Calculated properties

orthorhombic Ga6RhRuBa2 (#71) by r²SCAN → L* 75, colour parameter a* 3, yellowness (b*) -1, C* (CIELAB color) 4